First-principles data

a-InGaZnO4 at a low density of 5.53 g/cm³, metal with a share of the trapped electrons at interstitial H (charge -1; with two electrons trapped on metals) by LAK on r²SCAN geometries (remark: such values missed their lab check, which had only other elements; a learned potential made the glass; some sites may ionize in a larger cell; some sites aren't minima in HSE06; most sites include a lasting rearrangement of the glass; most sites are probably less stable than at charge +1) => size of the quadrupole coupling C_Q of ¹¹⁵In (mean over the 5 sites where it's bonded to 5 O) 206 MHz